Calculations on Ba2CaMoO6 [C2/m] with r2SCAN yield a computed bandgap of 2.6 eV.

Calculations on ordered InSe0.25S0.75 [Cm] (biaxial ε∥ = -1%, (100) plane) with rVV10 yield a computed bandgap of 0.4 eV.

With HSE06, we obtain for OsGa2 [I4/mmm] (cell parameters taken from OsAl2) a computed bandgap of 0.5 eV.

With GLLB-SC, we obtain for Cd3Zn3SeTe5 [P3m1] a computed bandgap of 0.8 eV.

Calculations on ZnNi2Sb [Fm-3m] with MS2 yield a computed bandgap of 0.0 eV.

With HSE06, we obtain for InVO4 (indium vanadate) [I41/amd] a computed bandgap of 4.2 eV.

With PBEsol+SOC, we obtain for Fe2Co [I4/mmm] a computed bandgap of 0.0 eV.

With PBEsol, we obtain for Fe2Pd2Al [R-3m] a computed bandgap of 0.0 eV.

Calculations on Sr2CN2F2 [P-3m1] (-1% uniaxial strain along [1-100]) with HISS yield a computed bandgap of 5.6 eV.

With DD-r2SCANH, we obtain for Sc2InAlN4 [R-3m] (biaxial ε∥ = +1.5%, (0001) plane) a computed bandgap of 2.6 eV.

Calculations on Sn2Hg2ZnS5 [I-4m2] with PBE0 yield a computed bandgap of 1.3 eV.

With TASK, we obtain for ordered Sr0.75Ca0.25O [Pm-3m] a computed bandgap of 4.9 eV.

Calculations on ordered AlAs0.5Sb0.5 [P3m1] (under 1 GPa pressure) with HSE06 yield a computed bandgap of 1.0 eV.

Calculations on Rb2LaBiS4 [P2/m] with CAM-B3LYP yield a computed bandgap of 5.1 eV.

Calculations on SnBi2Se2Te2 [R3m] (biaxial ε∥ = +1.6%, (0001) plane) with LDA yield a computed bandgap of 0.0 eV.

Calculations on ordered AlP0.6As0.4 [R3m] (biaxial ε∥ = +1.2%, (0001) plane) with HSE06 yield a computed bandgap of 2.1 eV.